## Zr3TiCo2Ge2 [Pm]
PET-OMat-S (machine-learned potential) results
remark: doubtful: the cell and its end members may not have kept one structure
energy of mixing from Zr2CoGe and Ti2CoGe in the Pmc21 structure: 10.97 meV/atom